PBEsol on HSE06 geometries gives a monovacancy adjacent to a monovacancy in diamond-cubic germanium (Fd-3m) (at the measured lattice, charge -1, spin 1/2, about Cs symmetry, nucleus: Ge with 4 Ge at 2.45 to 2.50 Å, 2.5 Å from the atom with the most spin, mean of 2 alike, the lower in isotropic coupling's size of 2 such) (remark: this charge is never the stable one; another electronic state than HSE06's; may be spin-contaminated) a Voronoi atomic spin population ρ of 0.012 electrons.